r2SCAN with semicore states run on amorphous InGaZnO4 of low density (5.53 g/cm³), O atom (bonded to 1 In and 3 Zn at 1.93 to 2.11 Å), defect-free, quenched sample 4 (remark: such values missed their lab check; a learned potential made the glass) finished: quadrupole coupling C_Q of ¹⁷O = 2.00 MHz